Task: estimate the r²SCAN result for Se substituting for Te (site 1 of 2) in Sn5Te6 [C2/m] (1 in 18).
Answer: lattice constant a 7.605 Å, lattice constant b 13.22 Å, lattice constant c 7.658 Å, mean distance from the doped site to its 5 nearest neighbours 3.006 Å and change in volume per atom -0.676 %

Task: estimate the r²SCAN result for Zn substituting for Al (site 2 of 7) in Hf5Al11 [P4mm] (1 in 22).
Answer: lattice constant a 4.045 Å, lattice constant c 16.89 Å, mean distance from the doped site to its 12 nearest neighbours 2.872 Å and change in volume per atom -0.252 %

Task: estimate the r²SCAN result for antimony-site arsenic (As_{Sb}) in orthorhombic Hf5Ga2Sb [Fmmm, #69] (1 in every 4 substituted).
Answer: lattice constant a 10.06 Å, lattice constant b 10.07 Å, lattice constant c 12.46 Å, mean distance from the doped site to its 10 nearest neighbours 2.928 Å and change in volume per atom -1.187 %

Task: estimate the r²SCAN result for Sc2MnRh3 [Cmmm].
Answer: lattice constant a 4.415 Å, lattice constant b 13.29 Å, lattice constant c 3.200 Å, density 8.025 g/cm³, mean distance to the nearest neighbour 2.698 Å and shortest distance between two atoms 2.679 Å

Task: estimate the HSE result for oxygen-site chlorine (Cl_{O}) (site 3 of 3) in hexagonal Ca3SiO5 [P63mc, #186] (1 in every 20 substituted).
Answer: lattice constant a 7.319 Å, lattice constant c 5.583 Å, mean distance from the doped site to its nearest neighbour 2.482 Å and change in volume per atom 3.968 %

Task: estimate the r²SCAN result for rhombohedral Sc2Rh3Sn2 [R3m, #160].
Answer: lattice constant a 4.493 Å and lattice constant c 21.85 Å

Q: What does r²SCAN give for germanium-site iron (Fe_{Ge}) in orthorhombic Ga2GeO5 [Pnnm, #58] (1 in every 4 substituted)?
A: The lattice constant a is 8.088 Å, the lattice constant b is 8.299 Å, the lattice constant c is 5.871 Å, the mean distance from the doped site to its 4 nearest neighbours is 1.783 Å and the change in volume per atom is 0.249 %.

Q: What does r²SCAN give for phosphorus-site antimony (Sb_{P}) (site 1 of 5) in monoclinic In5AlP5As [Cm, #8] (1 in every 15 substituted)?
A: The lattice constant a is 13.82 Å, the lattice constant b is 4.174 Å, the lattice constant c is 11.82 Å, the mean distance from the doped site to its 4 nearest neighbours is 2.709 Å and the change in volume per atom is 1.917 %.